HCHO adsorbed on Ir(111) with a precoverage of 2.9 CH$_{2}$CHCH$_{2}$ nm⁻², slab cell with a surface area of 1.03 nm² by rev-vdW-DF2 (remark: this method missed its lab check on clean surfaces; an adsorbed state may be short-lived) → ΔE$_{ads}$ relative to the clean surface (positive = weaker adsorption) 0.02 eV
atomic H adsorbed on Ru(10$\bar{1}$5) precovered with 1.2 chd per nm², 1.69 nm² cell, chd: 1,3-cyclohexadiene by RPBE//rev-vdW-DF2 (remark: the same calculation in rev-vdW-DF2 missed its lab check on clean surfaces; the clean surface's cell may differ in width) → ΔE$_{ads}$ relative to the clean surface (positive = weaker adsorption) 0.03 eV
Mo(PhEt)2 adsorbed on Mo(110) precovered with 9.1 H per nm², 1.75 nm² cell, PhEt: ethylbenzene by r2SCAN+rVV10//rev-vdW-DF2 (remark: the same calculation in rev-vdW-DF2 missed its lab check on clean surfaces) → ΔE$_{ads}$ relative to the clean surface (positive = weaker adsorption) 0.26 eV